monoclinic Be1 Br1 Cl3 Cu2 (space group Cm), ε_biax = -0.8% in the (010) plane | r²SCAN | lowest optical-branch frequency at the BZ center (negative for an imaginary mode): 51.85 1/cm